Crystal	Symmetry	Theory	Result
Fe7Si2O12	C2/c	r2SCAN+U	net magnetization 1.08 T
RbCuScSe3	Cmcm	r2SCAN+rVV10	ρ × λ (worst axis) 202 ×10⁻¹⁶ Ω m²
Ca2PbSnCl8	P2/m	r2SCAN shifted to the HSE06 gap + spin-orbit coupling	refractive index n (λ → ∞) 1.90; optical dielectric constant 3.60; refractive index n (λ = 589 nm) 1.96; long-wavelength birefringence 0.039; optical birefringence at 589 nm 0.042; Abbe number 20
Ru2OBr8	C2/m	r2SCAN+rVV10	E_above_hull 34 meV atom⁻¹; cohesive energy E_c 2.93 eV/atom; theoretical density 4.79 g/cc
Tl3Mg2SbS6	C2/m	r²SCAN	calculated E_g^dir (with SOC) 0.25 eV
LaYCuSi3	Fmmm	r²SCAN	La-site V_zz -2.76 ×10²¹ V/m²; (V_xx − V_yy)/V_zz at the La site 0.27; absolute value of the nuclear quadrupole coupling constant of lanthanum 13.7 MHz; highest pure quadrupole resonance frequency of lanthanum 2.92 MHz; Y-site V_zz -3.18 ×10²¹ V/m²; (V_xx − V_yy)/V_zz at the Y site 0.02
FeV(PO4)2	P1	r2SCAN+U	Fe 3d orbital occupancy per atom 5.9; band center ε_3d − E_VBM of occupied Fe states -4.90 eV; V 3d orbital occupancy per atom 3.0; band center ε_3d − E_VBM of occupied V states -3.79 eV; P 3p orbital occupancy per atom 1.0; band center ε_3p − E_VBM of occupied P states -6.87 eV
Sr2PdCu4Sb3	P-4m2	r²SCAN	unscreened Drude plasma frequency ħω_p 3.55 eV; lowest principal unscreened plasma frequency 1.95 eV; lowest plasmon frequency 13.00 eV; solar absorptance of an opaque sample 52 %; light transmittance τ_v of a 10 nm layer 32 %; bandwidth of hyperbolic dispersion 0.00 eV